According to GGA-PBEsol, a neutral Ho monovacancy (V_Ho) in Cu2HoSi2 (I4/mmm, #139) (25-atom supercell) has a density of states within about 0.4 eV of the Fermi energy of 0.982 states/eV per atom, a spin polarisation near the Fermi level of -69.46 %, a total spin moment ms of the cell of 14.66 μ_B and a highest spin moment of any atom of 3.666 μ_B.
According to HSE, Ge-site Sb (Sb_Ge) in Al3CuMg3Ge2 (P31m, #157) (on 1 of 6 sublattice sites) has a density of states within about 0.4 eV of the Fermi energy of 0.234 states/eV per atom.
According to GGA-PBEsol, Cu5Zn7Ca2Ge4 (Fmm2, #42) has a density of states within about 0.4 eV of the Fermi energy of 0.283 states/eV per atom, a max. Γ phonon freq. (computed cell) of 249.6 cm-1 and a mixing energy relative to CaCu6Ge2 and CaZn6Ge2 in the P4/mmm structure of -35.64 meV atom⁻¹.
At the LDA level, a neutral S vacancy (site 2 of 4) in MnS2 (Pm) (24-atom cell) shows a density of states within about 0.4 eV of the Fermi energy of 0.404 states/eV per atom and a spin polarisation near the Fermi level of -1.29 %.
According to HSE06+D3(BJ), Se-site Sb (Sb_Se) (site 2 of 3) in W3TaS2Se6 (P-6m2, #187) (dopant: Sb, 16.7%) has a density of states within about 0.4 eV of the Fermi energy of 0.273 states/eV per atom.
According to LDA, Sb substituting for Te (next to 3 Hf) in HfSnSe2Te2 (P3m1) (1 in 8) has a density of states within about 0.4 eV of the Fermi energy of 0.373 states/eV per atom.
According to GGA-PBEsol, Ir2LaO6 (P-31m, #162) has a density of states within about 0.4 eV of the Fermi energy of 0.627 states/eV per atom, a spin polarisation near the Fermi level of -13.58 % and a highest spin moment of any atom of 0.664 μ_B.
At the OFR2 level, Ag-site Cd (Cd_Ag) (site 1 of 2) in Ag4Au5Pt (P4/mmm, #123) (on 1 of 16 sublattice sites) shows a density of states within about 0.4 eV of the Fermi energy of 0.367 states/eV per atom.
At the GGA-PBEsol level, Mo-site vanadium in double perovskite MoFeSr2O6 (I4/m, #87) (on 1 of 4 sublattice sites) shows a density of states within about 0.4 eV of the Fermi energy of 0.206 states/eV per atom, a spin polarisation near the Fermi level of -63.70 %, a total spin moment ms of the cell of 17 μ_B and a highest spin moment of any atom of 3.663 μ_B.
According to r2SCAN+D3(BJ)-ATM, WNbHfC3 (P3m1, #156) has a density of states within about 0.4 eV of the Fermi energy of 0.330 states/eV per atom.
At the HSE level, NiPt5 (Pm, #6) (remark: doubtful) shows a density of states within about 0.4 eV of the Fermi energy of 0.533 states/eV per atom, a spin polarisation near the Fermi level of -0.96 % and a highest spin moment of any atom of 1.528 μ_B.
According to GGA-PBEsol, Sr substituting for Ca (14-fold site) in Ca2PdAu3In2 (P3m1) (1 in 8) has a density of states within about 0.4 eV of the Fermi energy of 0.433 states/eV per atom.
According to GGA-PBEsol, CuPdTe4 (P2/m, #10) (remark: doubtful: this method may have relaxed the cell to another structure than the given one) has a density of states within about 0.4 eV of the Fermi energy of 0.557 states/eV per atom.
At the vdW-DF3-opt1 level, Cu-site Ni (Ni_Cu) in ZnCu2Y3Mg3 (P31m, #157) (on 1 of 6 sublattice sites) shows a density of states within about 0.4 eV of the Fermi energy of 0.774 states/eV per atom.
At the LDA level, Ge-site As (As_Ge) (site 1 of 7) in Ge7Si6C3 (R3m, #160) (dopant: As, 4.76%) shows a density of states within about 0.4 eV of the Fermi energy of 0.163 states/eV per atom.
At the HSE level, In8P3Sb5 (P4mm, #99) shows a density of states within about 0.4 eV of the Fermi energy of 0.332 states/eV per atom.